First-principles data

gaseous WOCl4(OMe2), name: tetrachloro(dimethyl ether)oxotungsten | G0W0@ωB97X-D3(BJ)//ωB97X-D3(BJ) (remark: not checked against measurements) | negative of the energy of occupied level 7 relative to vacuum, counted from the highest, degenerate levels grouped: 12.9 eV | negative of the energy of occupied level 8 relative to vacuum, counted from the highest, degenerate levels grouped: 13.2 eV | negative of the energy of occupied level 9 relative to vacuum, counted from the highest, degenerate levels grouped: 13.8 eV | negative of the energy of occupied level 10 relative to vacuum, counted from the highest, degenerate levels grouped: 14.5 eV | negative of the energy of occupied level 11 relative to vacuum, counted from the highest, degenerate levels grouped: 14.5 eV | negative of the energy of occupied level 12 relative to vacuum, counted from the highest, degenerate levels grouped: 14.7 eV
N on Si's site near the interface of SiO2 on Si0.75Ge0.25(001) strained to Si, d_int = 3.8 Å (in Si0.75Ge0.25, from interface #1) | HISS (remark: one site in one model; shallow levels aren't counted) | q(EF = E_VBM), Si0.75Ge0.25: 0.00 e | stable charge q at the Si0.75Ge0.25 conduction-band edge Fermi level position: -1 e
pristine β-Si3N4(10-10), O atom (bonded to 2 O) of intact adsorbed O3, θ = 0.76 nm⁻² | HSE06 ΔSCF on r2SCAN+rVV10 geometries (remark: its lab check passed, but had no case like this; a bond of the surface opens; less sure, as electrons probably drifted into a level that the hole pulls down) | O 1s BE (vs. E_vac of the adsorbate-free surface, one-point calibration to experiment): 540.52 eV
amorphous Ga-Zn oxide (Ga:Zn = 5:1), Ga atom (neighbours O at 1.86, 1.92, 1.92, 2.04 and 2.13 Å; nearest metal Ga at 3.01 Å; 4.83 Å from the defect) at an O vacancy with two H 2.3 and 2.4 Å away (charge +1; as H2; the missing O was bonded to 3 Ga; the metals nearest to the vacant site are Ga at 1.7 Å, Ga at 2.6 Å, Ga at 2.8 Å, Ga at 2.9 Å and Ga at 3.4 Å) | LAK on r2SCAN geometries (remark: a learned potential made the glass; this form is never the stable one in HSE06) | s-projected atomic spin population (PAW sphere): 0.003 electrons | p contribution to the atom's net spin in its projector augmented-wave (PAW) sphere: 0.002 electrons | d contribution to the atomic spin moment inside the PAW sphere: 0.001 electrons